crystal & case & method & remark & calculated VBM–CBM gap [eV] \\
\hline
5-layer stack of H-MoTe2 in AbA CaC AbA BcB CaC stacking & stacking sequence read from the bottom up, capital letters denote anions & optB86b-vdW & not checked against measurements & 0.80 \\